First-principles data

InGaS3 (space group R3c), neutral Ga vacancy, 30-atom cell, from the pure elements
functional: GGA-PBE
formation energy E_f: 4.5 eV